First-principles data

[PET-OMat-S (machine-learned potential)] MoCoSi (F-43m), (110) surface, 9.8 Å film: surface energy γ = 1.87 J/m2
[GGA-PBE] (100) TiIrSi2 surface (No. 31), 3.9 Å thick: surface energy γ = 1.45 J/m2
[SevenNet-0 (machine-learned potential)] (010) Hf4CN3 surface (No. 12), 6.4 Å thick: surface energy γ = 2.27 J/m2
[GGA-PBEsol] (10-10) Hf2CO surface (No. 166), 4.7 Å thick: surface energy γ = 2.57 J/m2
[optB88-vdW] (010) ZrTiSi2 surface (No. 26), 5.2 Å thick (remark: doubtful: it includes the strain energy of another functional's geometry): surface energy γ = 2.36 J/m2
[CHGNet 0.3.0+D3(BJ) (machine-learned potential)] (10-10) wurtzite cadmium sulfide surface (No. 186), 7.1 Å thick: surface energy γ = 0.40 J/m2
[GGA-PBEsol] (100) HfZrC2 surface (No. 129), 6.6 Å thick: surface energy γ = 3.60 J/m2
[GGA-PBEsol] (001) rock salt aluminum arsenide surface (No. 225), 13.1 Å thick: surface energy γ = 0.54 J/m2
[DFT-LDA] low cristobalite (silica), (001) surface, 8.8 Å thick: surface energy γ = 2.35 J/m2; vs experimental value: SiO2 (amorphous): mean surface energy 0.27 J/m² (surface enthalpy)
[GGA-PBE] (11-20) WC-type niobium nitride surface, 5.9 Å thick: surface energy γ = 2.80 J/m2
[MACE-MPA-0 (machine-learned potential)] (010) MgZn2Se3 surface (No. 44), 6.1 Å thick: surface energy γ = 0.32 J/m2
[GGA-PBEsol] (110) ZrTiSi4 surface (No. 22), 8.5 Å thick: surface energy γ = 2.26 J/m2
[r²SCAN] (0001) InC surface (No. 194), 5.0 Å thick (remark: doubtful: it includes the strain energy of another functional's geometry): surface energy γ = 0.51 J/m2
[PET-OMat-S (machine-learned potential)] (100) β-GaAlO3 surface, 11.8 Å thick: surface energy γ = 0.41 J/m2
[GGA-PBE] (001) NaCl-type barium selenide surface, 16.7 Å thick: surface energy γ = 0.28 J/m2
[r²SCAN] (101) delta′-dititanium nitride surface (No. 141), 11.2 Å thick: surface energy γ = 2.62 J/m2
[GGA-PBE] (11-20) NbTiN2 surface (No. 156), 4.8 Å thick: surface energy γ = 1.26 J/m2
[DFT-LDA] (111) fluorite-type nickel disilicide surface, 9.3 Å thick (remark: doubtful: it includes the strain energy of another functional's geometry): surface energy γ = 1.39 J/m2
[GGA-PBEsol] IrPd2 (Cmmm), (010) surface, 17.4 Å film: surface energy γ = 2.77 J/m2
[AM05] wurtzite AlP (P63mc), (10-10) surface, 13.4 Å film (remark: doubtful: it includes the strain energy of another functional's geometry): surface energy γ = 0.86 J/m2
[rigid-ion Morse (force field)] ScZnAlO4 (R3m), (11-20) surface, 6.4 Å film: surface energy γ = 1.66 J/m2
[GGA-PBE] (001) Ta2NbC3 surface (No. 71), 9.4 Å thick (remark: doubtful: it includes the strain energy of another functional's geometry): surface energy γ = 3.28 J/m2
[GGA-PBE] (010) ZrTa3C4 surface (No. 11), 6.4 Å thick: surface energy γ = 3.27 J/m2
[SevenNet-0 (machine-learned potential)] (001) Ti2NbCN2 surface (No. 71), 18.3 Å thick: surface energy γ = 2.39 J/m2